Simulation summary

1. rhombohedral YGaO$_3$ (R$\bar{3}$), R$\bar{3}$ chemical order, 71% hetero-pairs: PBEsol mass per unit volume 5.791 g cm⁻³, average nearest-neighbor distance 2.016 Å
2. tetragonal ordered Zr$_{0.75}$Ti$_{0.25}$O$_2$ (I$\bar{4}$2m), +2% biaxial strain parallel to (110), zero out-of-plane strain: PBEsol hole conductivity effective mass (directional harmonic mean) 1.721 m_e, average in-plane stress (tensile positive) 7.047 GPa